compound, symmetry, case, method, remark, result
rock-salt LaTe, Fm-3m, at 3 GPa, DFT (r2SCAN), -, electronic DOS in a window of about ±0.2 eV centered on the Fermi energy 0.639 states/eV per atom; average Fermi velocity 7.008 10⁵ m/s; directionally averaged bare plasma frequency 5.167 eV; ⟨ρλ⟩ (orientational average) 13.77 10⁻¹⁶ Ω m²
hexagonal MoW2N3, P-6m2, -, DFT-PBE, -, electronic DOS in a window of about ±0.2 eV centered on the Fermi energy 0.567 states/eV per atom
tetragonal LaC2, I4/mmm, -, DFT (r2SCAN), -, electronic DOS in a window of about ±0.2 eV centered on the Fermi energy 0.315 states/eV per atom; average Fermi velocity 7.709 10⁵ m/s; directionally averaged bare plasma frequency 5.917 eV; ωp (basal plane) 5.411 eV; Drude ħω_p (c-axis component) 6.816 eV; ⟨ρλ⟩ (orientational average) 12.27 10⁻¹⁶ Ω m²
ZrLi, Pm-3m, on the lattice of ZrRu, DFT (r2SCAN), -, electronic DOS in a window of about ±0.2 eV centered on the Fermi energy 0.893 states/eV per atom; average Fermi velocity 3.675 10⁵ m/s; directionally averaged bare plasma frequency 4.648 eV; ⟨ρλ⟩ (orientational average) 9.730 10⁻¹⁶ Ω m²
hexagonal In2Sr, P6_3/mmc, -, DFT (r2SCAN), -, electronic DOS in a window of about ±0.2 eV centered on the Fermi energy 0.100 states/eV per atom
B2 CuPd, -, at 20 GPa, DFT-PBE, doubtful, electronic DOS in a window of about ±0.2 eV centered on the Fermi energy 0.642 states/eV per atom
Al3Ag, P4/mmm, -, DFT-PBE, -, electronic DOS in a window of about ±0.2 eV centered on the Fermi energy 0.345 states/eV per atom
hexagonal HfNb2C, P6_3/mmc, -, WC, -, electronic DOS in a window of about ±0.2 eV centered on the Fermi energy 0.990 states/eV per atom